We ran DFT-PBEsol on KPN5O2 (P21/c) and found that its mean distance from the P site to its 3 nearest neighbours is 1.824 Å.

When BaGa₂P₂O₇ (R32, no. 155) (in the unit cell of BaGa₂B₂O₇) is calculated with DFT-HSE06 (remark: doubtful: a control may not isolate what it is meant to, or may not be quite as described), the mean distance from the P site to its 3 nearest neighbours is 1.611 Å.

We ran r²SCAN+D3(BJ) on InPS (C2/m, no. 12) and found that its mean distance from the P site to its 3 nearest neighbours is 2.396 Å.

We ran DFT-PBEsol on Si₅GeP₈ (Cc, no. 9) and found that its mean distance from the P site to its 3 nearest neighbours is 2.272 Å.